## Ti3N2 (R-3c, #167)
DFT (r2SCAN) results
phonon-limited resistivity at 300 K: 44.2 μΩ cm

## ZrHfCSe (P6_3mc, #186), at the lattice parameters of HfZrCS
DFT-PBEsol results
phonon-limited resistivity at 300 K: 11.0 μΩ cm

## Ni2La2GeAs (P-6m2, #187)
DFT-PBEsol results
phonon-limited resistivity at 300 K: 61.2 μΩ cm

## TiTaN2 (Cmc2_1, #36)
DFT (r2SCAN) results
phonon-limited resistivity at 300 K: 39.2 μΩ cm

## Zr4AsN2S (P-6m2, #187)
DFT (r2SCAN) results
phonon-limited resistivity at 300 K: 38.5 μΩ cm

## YZnCa2 (P4mm, #99)
DFT (r2SCAN) results
phonon-limited resistivity at 300 K: 51.3 μΩ cm

## Cu3Ti5 (P4/mmm, #123)
DFT (r2SCAN) results
phonon-limited resistivity at 300 K: 41.5 μΩ cm

## PtSrAs (P-6m2, #187)
DFT (r2SCAN) results
phonon-limited resistivity at 300 K: 34.9 μΩ cm

## NbHf2CN (R3m, #160)
DFT (r2SCAN) results
phonon-limited resistivity at 300 K: 38.8 μΩ cm

## ordered Hf0.5Zr1.5CN (Pmmm, #47)
DFT-PBEsol results
phonon-limited resistivity at 300 K: 13.3 μΩ cm

## Ti2AlC (R3m)
DFT-PBEsol results
phonon-limited resistivity at 300 K: 13.5 μΩ cm
measured: Ti2AlC (P63/mmc): resistivity = 39 μΩ cm (300 K)

## W4V5 (P-3m1, #164)
DFT (r2SCAN) results
phonon-limited resistivity at 300 K: 12.4 μΩ cm

## Al6PdLa2 (P-3m1, #164)
DFT-PBEsol results
phonon-limited resistivity at 300 K: 64.2 μΩ cm

## Ti2GeN (P63/mmc)
DFT-PBEsol results
phonon-limited resistivity at 300 K: 16.8 μΩ cm

## AgRuMgSi (F-43m, #216)
DFT (r2SCAN) results
phonon-limited resistivity at 300 K: 19.9 μΩ cm

## AuWTi (P-3m1, #164)
DFT-PBEsol results
phonon-limited resistivity at 300 K: 49.7 μΩ cm

## La2ScGa2 (Immm)
DFT-PBEsol results
phonon-limited resistivity at 300 K: 78.5 μΩ cm

## Mg2PtPd (P4/mmm)
DFT-PBEsol results
phonon-limited resistivity at 300 K: 2.9 μΩ cm

## AlCuNiPd (I-4m2, #119)
DFT-PBEsol results
phonon-limited resistivity at 300 K: 4.2 μΩ cm

## Ir3PtSc4 (I4/mmm, #139)
DFT (r2SCAN) results
phonon-limited resistivity at 300 K: 7.0 μΩ cm

## MoTiCN (P-3m1, #164)
DFT (r2SCAN) results
phonon-limited resistivity at 300 K: 48.6 μΩ cm

## WMoRh2 (P4/mmm)
DFT-PBEsol results
phonon-limited resistivity at 300 K: 6.8 μΩ cm

## SnNiAuIn (P3m1, #156)
DFT-PBEsol results
phonon-limited resistivity at 300 K: 8.3 μΩ cm

## NbV3Ta2 (R-3m, #166)
DFT (r2SCAN) results
phonon-limited resistivity at 300 K: 75.2 μΩ cm

## Ta2P3 (P-6m2, #187)
DFT (r2SCAN) results
phonon-limited resistivity at 300 K: 105.4 μΩ cm

## InPt3 (Cmmm, #65)
DFT (r2SCAN) results
phonon-limited resistivity at 300 K: 12.7 μΩ cm

## NbTaAl6 (C2/m)
DFT-PBEsol results
remark: doubtful
phonon-limited resistivity at 300 K: 23.9 μΩ cm

## Ni3Mo (Pmmm, #47)
DFT (r2SCAN) results
phonon-limited resistivity at 300 K: 15.7 μΩ cm

## Cu2AlNi (I-4m2, #119)
DFT (r2SCAN) results
phonon-limited resistivity at 300 K: 5.7 μΩ cm

## Lu3Sb2S (P-3m1, #164), at the lattice parameters of Sc3Sb2S
DFT-PBEsol results
phonon-limited resistivity at 300 K: 25.1 μΩ cm

## HfPt2Cu (I4/mmm)
DFT (r2SCAN) results
phonon-limited resistivity at 300 K: 9.5 μΩ cm

## CuZnTiHf (P4mm, #99), at the lattice parameters of HfTiAuCu
DFT-PBEsol results
phonon-limited resistivity at 300 K: 25.4 μΩ cm